{"compound": "ordered MgTe0.2Se0.8", "space_group": "No. 156", "method": "r2SCAN+rVV10", "mean Mg on-site force constant [N/m]": 94, "mean Te on-site force constant [N/m]": 110, "mean Se on-site force constant [N/m]": 106}
{"compound": "C6H3Li2N3O7", "space_group": "No. 4", "method": "r2SCAN+rVV10", "mean Li on-site force constant [N/m]": 65, "mean C on-site force constant [N/m]": 815, "mean O on-site force constant [N/m]": 434, "mean N on-site force constant [N/m]": 744, "mean H on-site force constant [N/m]": 191}